At the OFR2 level, a neutral Ta-on-Ir antisite in MgTaIr2 in P4/mmm (32-atom cell, from the pure elements) shows an E_form of 2.16 eV.
According to HSEsol, trigonal Sn7Ge4Si in P3m1, no. 156 has an electronic DOS in a window of about ±0.4 eV centered on the Fermi energy of 0.067 states/eV per atom.